CrGaTeO₆ (space group P4₂nm), (100) facet, terminated by 3 O, with GaCrTe beneath, from the bulk band edges by r2SCAN+U => ionization energy 7.96 eV
C₉H₇NO₄Zn (space group C2/c), vacant O site, on the 8f position with (x, y, z) = (0.06, 0.1, 0.57) by r2SCAN+rVV10 with HSE06 band edges => zero-phonon line energy E_ZPL for capture of an electron by the defect with charge +1 2.68 eV, relaxation energy for electron capture in charge state +1 1.46 eV, average vibrational quantum for electron capture by a centre of charge +1 67 meV, classical NMP barrier (e⁻ capture, initial charge state +1) 0.25 eV, luminescence band maximum for radiative capture of an electron by the defect with charge +1 1.22 eV, spectral width of the emission at T = 300 K (e⁻ capture, initial q = +1) 0.79 eV